First-principles data

monoclinic In₅Rh₆Li (C2/m) by DFT (PBEsol) -> incompressibility 163 GPa
monoclinic MoTaAgS₄ (P2/m) by r2SCAN+rVV10 -> incompressibility 67 GPa
hexagonal Mg₅CaN₄ (P6₃/mmc) by DFT (r2SCAN) -> incompressibility 103 GPa
RbTaW2Se6 (P-62m) by r2SCAN+rVV10 -> incompressibility 41 GPa
tetragonal TaTi₃FeO₁₀ (P4₂nm) by r2SCAN+U -> incompressibility 226 GPa
orthorhombic Sn₆NiLu₂ (Cmmm) by DFT (r2SCAN) -> incompressibility 71 GPa
tetragonal ordered CdSe₀.₅S₀.₅ (I4₁/amd) by DFT (r2SCAN) -> incompressibility 76 GPa
monoclinic copper aluminum ditelluride (CuAlTe₂) (P2₁/c) by r2SCAN+rVV10 -> incompressibility 36 GPa